Computed values

We ran r²SCAN on Fe6Ga6Hf (Immm) and found that its formation energy is -0.2 eV atom⁻¹.